Computed values

crystal  space group  case  functional  change in volume [%]
B4N2PAs  P3m1, no. 156  external pressure of 6 GPa  r²SCAN  -2.751